4H-SiC, substitutional sulfur on the silicon site, 4H polytype, charge +2, C3v symmetry, local vibrational mode: the highest of 3, mostly of atoms other than the defect's S, in a phonon gap | r²SCAN (remark: its lab check passed, but had no case like this) | harmonic wavenumber 695 cm-1 | harmonic wavenumber (¹³C in place of ¹²C at a C 1.80 Å from the defect's S) 691 cm-1
cassiterite (SnO2), substitutional gallium on the tin site complexed with hydrogen at an interstitial site, charge 0, Cs symmetry, local vibrational mode: the 2nd highest of 4, a bend or wag of H across its bond to O | RPBE at r²SCAN's lattice | harmonic wavenumber 1077 cm-1
α-cristobalite SiO2(101) with 4.9 single silanols per nm², band of the Si-O stretch of O bonded to Mo and Si (mixed with the Mo-O stretch of O bonded to Mo and Si; one mode per cell) at the reacting site after the step O-MoCl3(OH)* + H2O → O-MoCl2(OH)2* + HCl (earlier: MoCl5 binds at O-H and loses Cl as HCl, then H2O replaces the grafted group's Cl with OH, releasing HCl), 1.6 nm² cell | GGA-PBEsol (remark: such values missed their lab check in r2SCAN+rVV10; the product may have lower forms) | harmonic wavenumber 972 cm-1
cubic diamond (C), carbon self-interstitial, charge +1, D2 but nearly D2d symmetry, local vibrational mode: the highest of 2, mainly a stretch of C-C | HSE06 at r²SCAN's lattice | harmonic wavenumber 1918 cm-1
wurtzite ZnO in P63mc, S on O's site next to a vacancy of Zn, charge -2, Cs symmetry, local vibrational mode: the 4th highest of 4 found about its light atoms, in a phonon gap | r²SCAN (remark: its lab check passed, but had no case like this) | harmonic wavenumber 306 cm-1 | harmonic wavenumber (³⁴S in place of ³²S at the defect's S) 304 cm-1
clean, 2×1-reconstructed (001) face of silicon, band of the C-B stretch of BH2 bonded to C and Si (mixed with the Si-C stretch of C bonded to B and three Si; one mode per cell) at the reacting site after the step BH3(g) → BH2* + H* (at the two atoms of one dimer (bare Si and bare C)), lateral cell size 2.4 nm² | r²SCAN+rVV10 (remark: the product may have lower forms) | harmonic wavenumber 1031 cm-1 | harmonic wavenumber with D in place of H 1042 cm-1
bare (111)-oriented Ir, band of the umbrella of CH3 bonded to C (2 modes per cell) at the reacting site before the step ZnEt* → Zn* + Et* (earlier: ZnEt2 dissociates at its bond to Et), lateral cell size 1.0 nm² | GGA-PBEsol (remark: such values missed their lab check in r2SCAN+rVV10) | harmonic wavenumber (intensity-weighted mean) 1333 cm-1
zircon-type ZrSiO4, hydrogen at an interstitial site, charge +1, C1 symmetry, local vibrational mode: the highest of 4, mainly a stretch of O-H | HSE06 at r²SCAN's lattice (remark: rough, as the stretch pulls hard on its neighbours) | harmonic wavenumber 3284 cm-1